Calculated properties

cubic perovskite caesium magnesium fluoride by the Bethe-Salpeter equation (on r2SCAN's bands) → lowest singlet exciton binding energy from the Bethe–Salpeter equation 1.158 eV, energy of the first bright exciton relative to the lowest singlet exciton 0.000 meV, energy of the first non-dark singlet exciton relative to the lowest singlet 0.000 meV, total oscillator strength density of the lowest-lying bright exciton 15.44 per nm³, lowest bright exciton oscillator strength for optimally polarised light 15.4 per nm³, exciton singlet–triplet splitting 251.1 meV
NO2ClF2 (P1) by the Bethe-Salpeter equation (on r2SCAN's bands) → lowest singlet exciton binding energy from the Bethe–Salpeter equation 3.378 eV, energy of the first bright exciton relative to the lowest singlet exciton 1544 meV, total oscillator strength density of the lowest-lying bright exciton 0.56 per nm³, lowest bright exciton oscillator strength for optimally polarised light 1.7 per nm³, S1–T1 exciton energy gap 1066.1 meV
Cs2RbHgH4F (I4/mcm) by the Bethe-Salpeter equation (on r2SCAN's bands) → lowest singlet exciton binding energy from the Bethe–Salpeter equation 0.587 eV, energy of the first bright exciton relative to the lowest singlet exciton 0.000 meV, total oscillator strength density of the lowest-lying bright exciton 1.32 per nm³, lowest bright exciton oscillator strength for optimally polarised light 4.0 per nm³, exciton singlet–triplet splitting 645.5 meV
Hg3(SO4)S2 (R3m) by the Bethe-Salpeter equation (on r2SCAN's bands) → lowest singlet exciton binding energy from the Bethe–Salpeter equation 0.720 eV, energy of the first bright exciton relative to the lowest singlet exciton 0.000 meV, total oscillator strength density of the lowest-lying bright exciton 0.14 per nm³, lowest bright exciton oscillator strength for optimally polarised light 0.2 per nm³, exciton singlet–triplet splitting 44.3 meV
HgBeCl3 (P-1) by the Bethe-Salpeter equation (on r2SCAN's bands) → lowest singlet exciton binding energy from the Bethe–Salpeter equation 0.973 eV, energy of the first bright exciton relative to the lowest singlet exciton 0.000 meV, energy of the first non-dark singlet exciton relative to the lowest singlet 0.000 meV, total oscillator strength density of the lowest-lying bright exciton 3.20 per nm³, lowest bright exciton oscillator strength for optimally polarised light 9.6 per nm³, exciton singlet–triplet splitting 672.0 meV
Rb3GeO3 (C2/m) by the Bethe-Salpeter equation (on r2SCAN's bands) → lowest singlet exciton binding energy from the Bethe–Salpeter equation 0.887 eV, energy of the first bright exciton relative to the lowest singlet exciton 238 meV, energy of the first non-dark singlet exciton relative to the lowest singlet 238 meV, total oscillator strength density of the lowest-lying bright exciton 0.90 per nm³, lowest bright exciton oscillator strength for optimally polarised light 2.7 per nm³, exciton singlet–triplet splitting 56.6 meV
ScI2F (Immm) by the Bethe-Salpeter equation (on r2SCAN's bands) → lowest singlet exciton binding energy from the Bethe–Salpeter equation 0.450 eV, exciton singlet–triplet splitting 18.8 meV
Ca(NH2)Br (Imma) by the Bethe-Salpeter equation (on r2SCAN's bands) → lowest singlet exciton binding energy from the Bethe–Salpeter equation 0.663 eV, energy of the first bright exciton relative to the lowest singlet exciton 0.000 meV, total oscillator strength density of the lowest-lying bright exciton 0.85 per nm³, lowest bright exciton oscillator strength for optimally polarised light 2.5 per nm³
silver hexachloroplatinate(IV) (P-31m) by the Bethe-Salpeter equation (on r2SCAN's bands) → lowest singlet exciton binding energy from the Bethe–Salpeter equation 0.251 eV, energy of the first bright exciton relative to the lowest singlet exciton 119 meV, total oscillator strength density of the lowest-lying bright exciton 1.22 per nm³, exciton singlet–triplet splitting 151.5 meV
K3OBr (P6_3/mmc) by the Bethe-Salpeter equation (on r2SCAN's bands) → lowest singlet exciton binding energy from the Bethe–Salpeter equation 0.620 eV, energy of the first bright exciton relative to the lowest singlet exciton 0.000 meV, total oscillator strength density of the lowest-lying bright exciton 0.14 per nm³, lowest bright exciton oscillator strength for optimally polarised light 0.4 per nm³, exciton singlet–triplet splitting 15.3 meV
MgSO4·H2O (C2/c), gap: G0W0 by the Bethe-Salpeter equation (on r2SCAN's bands) → lowest singlet exciton binding energy from the Bethe–Salpeter equation 1.177 eV, energy of the first bright exciton relative to the lowest singlet exciton 623 meV, energy of the first non-dark singlet exciton relative to the lowest singlet 623 meV, total oscillator strength density of the lowest-lying bright exciton 0.21 per nm³, lowest bright exciton oscillator strength for optimally polarised light 0.6 per nm³, exciton singlet–triplet splitting 301.8 meV
KMg2InCl6 (P2_1/m) by the Bethe-Salpeter equation (on r2SCAN's bands) → lowest singlet exciton binding energy from the Bethe–Salpeter equation 0.807 eV, energy of the first bright exciton relative to the lowest singlet exciton 122 meV, total oscillator strength density of the lowest-lying bright exciton 2.12 per nm³, lowest bright exciton oscillator strength for optimally polarised light 6.4 per nm³, S1–T1 exciton energy gap 1387.9 meV
LiPHF5 (P-1), gap: G0W0 by the Bethe-Salpeter equation (on r2SCAN's bands) → lowest singlet exciton binding energy from the Bethe–Salpeter equation 3.126 eV, total oscillator strength density of the lowest-lying bright exciton 3.05 per nm³, lowest bright exciton oscillator strength for optimally polarised light 9.2 per nm³, exciton singlet–triplet splitting 1052.6 meV
sodium stannite (P2_1/c) by the Bethe-Salpeter equation (on r2SCAN's bands) → lowest singlet exciton binding energy from the Bethe–Salpeter equation 0.593 eV, energy of the first bright exciton relative to the lowest singlet exciton 0.000 meV, energy of the first non-dark singlet exciton relative to the lowest singlet 0.000 meV, total oscillator strength density of the lowest-lying bright exciton 3.23 per nm³, lowest bright exciton oscillator strength for optimally polarised light 9.7 per nm³, exciton singlet–triplet splitting 345.0 meV
stannous chlorofluoride (P4/nmm) by the Bethe-Salpeter equation (on r2SCAN's bands) → lowest singlet exciton binding energy from the Bethe–Salpeter equation 0.232 eV
indium(I) tetrafluoroborate (Pbcn) by the Bethe-Salpeter equation (on r2SCAN's bands) → lowest singlet exciton binding energy from the Bethe–Salpeter equation 1.381 eV, energy of the first bright exciton relative to the lowest singlet exciton 0.000 meV, energy of the first non-dark singlet exciton relative to the lowest singlet 0.000 meV, total oscillator strength density of the lowest-lying bright exciton 5.84 per nm³, lowest bright exciton oscillator strength for optimally polarised light 17.5 per nm³, exciton singlet–triplet splitting 1867.9 meV